Simulation summary

Rh3MgSr4O12 (Im-3m, No. 229) by r²SCAN => asymmetry parameter η of the Rh EFG tensor 0.00